formula, system, functional, remark, Br-Mo separation at the saddle point (bond formed in the reaction) [angstrom], S-O separation at the saddle point (bond formed in the reaction) [angstrom], "sulfur-bromine distance in the transition-state geometry, for the bond that breaks [angstrom]", ν_imag of the transition state (lower bound) [1/cm]
bare (010) face of alpha-phase MoO3, "ligand transfer O* + SOBr2 → O-SOBr* + Br*, which hands Br to a top Mo atom (originally bonded to 6 O), 1.29 nm² surface cell", r2SCAN+rVV10, the slab may be too thin, 3.15, 1.76, 2.75, 67